With ωB97M-V//r²SCAN+rVV10, we obtain for the reaction SiCl2(g) + H* → SiHCl2* (insertion in a surface bond) at a surface Si atom on H-terminated Si(111) (1.15 nm² surface cell) (remark: not checked against measurements) an adsorption energy before reaction (negative if bound) of -0.29 eV and a reaction energy (from the separated reactants to the product) of -1.72 eV. Calculations on the reaction BH3(g) → BH2* + H* (dissociative adsorption; BH2 goes to the Ge atom and H to the Si atom) at two bonded surface atoms (bare Si and bare Ge) on otherwise H-covered Si(110) (1.25 nm² cell) with HSE06-D3(BJ)//r²SCAN+rVV10 with a ωB97M-V cluster correction (remark: not checked against measurements) yield an adsorption energy before reaction (negative if bound) of -1.45 eV and a reaction energy (from the separated reactants to the product) of -1.86 eV.